- dimolybdenum nitride (I4<sub>1</sub>/amd), (001) in-plane biaxial strain of +3%, no out-of-plane cell relaxation: DFT (PBEsol) ⟨d<sub>NN</sub>⟩ 2.077 Å, minimum first-shell distance around N 2.077 Å, distance from nitrogen to the furthest atom in its first coordination sphere 2.173 Å